Simulation summary

VNb2CN2 (P-6m2) was studied in DFT (PBEsol), where its C33 equals 833.2 GPa, its C44 equals 171.3 GPa, its directionally averaged bare plasma frequency equals 3.727 eV, its free-carrier plasma energy in the ab plane equals 4.404 eV, its ħω_p,c equals 1.692 eV and its mean ρ_0 × λ over crystal directions equals 14.65 10⁻¹⁶ Ω m². alpha-Mg3Sb2 (-1.5% biaxial strain in the (0001) plane) was studied in GW (G0W0@LDA), where its computed bandgap energy equals 0.60 eV. Experiment gives unstrained Mg3Sb2 (P-3m1) a band gap of 0.82 eV (0 K).